compound & space group & system & theory & surface relaxation Δz of the outer N atoms (relative to the slab center, outward positive) [angstrom] \\
\hline
monoclinic Sr$_{2}$BN$_{2}$I(0 0 1) surface & P2$_{1}$/m, no. 11 & outermost layer N, subsurface B & DFT-r2SCAN & -0.38 \\